| Compound | Case | Functional | Remark | Result |
|---|---|---|---|---|
| K single atom on pristine InSe monolayer, free-standing | - | RPBE on r²SCAN+rVV10 geometries | not checked against measurements | activation energy for penetration of the sheet from the site where it lands 2.92 eV |
| an isolated pair of neutral Kr and Ag atoms | lowest electronic state found | scalar-relativistic r²SCAN | - | HOMO level at 0.3 Å separation -2.17 eV; HOMO level at 0.35 Å separation -2.33 eV; HOMO level at 0.4 Å separation -2.37 eV; HOMO level at 0.45 Å separation -2.83 eV; HOMO level at 0.5 Å separation -2.63 eV; HOMO level at 0.6 Å separation -2.90 eV |